Calculated properties

a mean-field microkinetic model on optB88-vdW//rev-vdW-DF2 (worse than guessing on published processes) gives thermal ALD of CuAl2 on Al/Cu-terminated θ-CuAl2(101) from Cu(P(CH3)3)(acac), then AlH(CH3)2 (doses: 10 Pa for 2 s then 100 Pa for 10 s, with 5 s purges, acac: acetylacetonate) (remark: this model missed its lab check; growth from the precursor alone may be false; the precursor already loosens a ligand as it lands; the model has no sink for the precursor's carbon, so any that stays limits growth; saturation is unsure, as dense layers rebuild the surface; the cycles deposit an excess of the co-reactant's metal, off the film's composition, with solid Al2O3 favoured; the co-reactant alone keeps depositing its own metal; not yet steady) a net areal density of Al atoms added per cycle at 300 °C of 50000 atoms/nm² and a net areal density of Cu atoms added per cycle at 300 °C of 0.26 atoms/nm².